## pyrochlore-type lanthanum zirconium oxide
HSE06 results
calculated bandgap: 5.60 eV

## (010)-oriented Cr5Si3 surface [F222]
r2SCAN results
specific surface energy: 1.89 J/m2

## Bi2SO5 [P-1]
r2SCAN+rVV10 results
V/N: 13.8 Å3/atom

## Ni2Sb2Te5 [P-6m2]
r2SCAN+rVV10 results
E_form: -0.08 eV per atom

## SrY2BiSe6 [Pc]
r2SCAN results
magnetization M: 0.00 μ_B/atom

## phosphorus(V) nitride (P3N5) [P-3]
r2SCAN+rVV10 results
E_form: -0.26 eV per atom
lab value: P3N5 (phase not stated): formation enthalpy -70.4 kcal/mol (from red P)

## SrMn2Ge [P63/mmc]
r2SCAN results
theoretical density: 4.85 g/cm^3
formation energy with respect to competing phases: 248 meV/atom
cohesive energy E_c: 3.21 eV per atom
N(E_F): 0.52 per eV per atom

## Ti2Si5 [P-4m2]
r2SCAN results
E_form: -0.29 eV per atom

## SrSn2Sb2As4 [P-3m1]
PBEsol results
E_form: -0.30 eV per atom

## Ga3TiO6 [Cm]
r2SCAN+U results
E_form: -2.35 eV per atom

## NaFe4N4 [P-3m1]
r2SCAN results
bulk modulus: 122 GPa

## CsCe(BO3)(CO3) [P-1]
r2SCAN+rVV10 results
theoretical density: 4.52 g/cm^3
formation energy with respect to competing phases: 29 meV/atom
cohesive energy E_c: 6.19 eV per atom